Calculations on NH3 adsorbed on Ru(0001) precovered with 1.9 chd per nm² (1.59 nm² cell, chd: 1,3-cyclohexadiene) with rev-vdW-DF2 (remark: this method missed its lab check on clean surfaces; the clean surface's cell may differ in width) yield an adsorption energy difference from the bare surface (positive if weaker) of 0.28 eV.